Simulation summary

[Ti(C3H6NO2)(OH)3(H2O)] in aqueous solution, distorted octahedral, singlet, ligand bound by 1 amine N and 1 carboxyl O; ligand, in any protonation state: L-alaninate; ωB97M-V/SMD//B3LYP-D4 with no outer waters; intrinsic atomic orbital (IAO) charge of the Ti atom: 1.47 e; intrinsic atomic orbital charge on the L-alaninate ligand: -0.44 e; average net charge per OH⁻ ligand from IAO population analysis: -0.39 e; net IAO charge on the coordinated water molecule: 0.13 e; IAO charge on the most positive H: 0.431 e